First-principles data

hybrid DFT (HSE06) gives PdAg₅ (Cmmm) (+2.4% biaxial strain in the (100) plane, other dimensions held) a lowest zone-center optical phonon frequency (negative if imaginary) of 79.77 cm⁻¹.
DFT-PBEsol gives YNaO₂ (R3̄m) (on the lattice of YCuO2) a lowest zone-center optical phonon frequency (negative if imaginary) of -190.1 cm⁻¹, a one-third of the trace of the high-frequency dielectric tensor of 3.918, a long-wavelength refractive index n_∞ averaged over polarisation directions of 1.979 and an extraordinary minus ordinary refractive index of -0.297.
PET-OMAD-S (machine-learned potential) gives CuGaSe2 (P42/m) an elastic stiffness constant C11 of 9.70 GPa, an elastic stiffness constant C12 of 3.92 GPa, an elastic stiffness constant C13 of 1.92 GPa, an elastic stiffness constant C33 of 43.85 GPa and an elastic stiffness constant C44 of -4.61 GPa.
r²SCAN+rVV10 gives HfSn₄Se₉Te (P3m1) a lowest zone-center optical phonon frequency (negative if imaginary) of 11.80 cm⁻¹.
rMGGAC gives AgBiOSe (P4/nmm) (+1.5% biaxial strain in the (110) plane) a calculated direct gap E_g,dir of 1.176 eV.
PET-OMAD-S (machine-learned potential) predicts that GePb₃C₃Sn (R3m) (remark: without LO-TO splitting) has a maximum zone-center phonon frequency (no LO-TO splitting) of 591 cm⁻¹.
DFT-PBEsol gives Sc₂Au₂CuZnAl₂ (P4̄m2) a formation enthalpy of -0.59 eV/atom.
DFT-PBEsol predicts that Mo4S7Te (R3m) has an a-axis length of 6.948 angstrom, a unit cell dimension c of 15.92 angstrom, a crystallographic density D_x of 5.508 g/cm3 and an average nearest-neighbour interatomic distance of 2.415 angstrom.
SevenNet-0 (machine-learned potential) predicts that V2GaC (P63/mmc) (+3% biaxial strain in the (0001) plane, other dimensions held) (remark: without LO-TO splitting) has a maximum zone-center phonon frequency (no LO-TO splitting) of 504 cm⁻¹.
DFT-PBEsol predicts that CsRbAg₂S₂ (P4mm) has an elastic Debye temperature θ_D of 174.8 K.
PET-OMat-S (machine-learned potential) predicts that PdAuPtSn₂ (P3m1) (on the lattice of PdAuNiSn2) has a lowest zone-center optical phonon frequency (negative if imaginary) of 57.33 cm⁻¹.
hybrid DFT (HSE06) gives hR24-tungsten triboride a lowest zone-center optical phonon frequency (negative if imaginary) of 199.2 cm⁻¹.
DFT (r2SCAN) predicts that Fr2CsK3Br6 (C2/m) has an a-axis length of 8.514 angstrom, a cell parameter along the b axis of 14.74 angstrom, a unit cell dimension c of 8.702 angstrom, a crystallographic density D_x of 3.781 g/cm3, an average nearest-neighbour interatomic distance of 3.425 angstrom and a conventional unit-cell parameter β of 109.0 °.
DFT (r2SCAN) predicts that In3AlP2Sb2 (Pmm2) (remark: without LO-TO splitting) has a maximum zone-center phonon frequency (no LO-TO splitting) of 357 cm⁻¹.
DFT (r2SCAN) gives MgHgSe2 (P3m1) a lowest zone-center optical phonon frequency (negative if imaginary) of 18.88 cm⁻¹.
DFT (r2SCAN) gives YMn₂SiP (I4mm) a formation enthalpy of -0.84 eV/atom.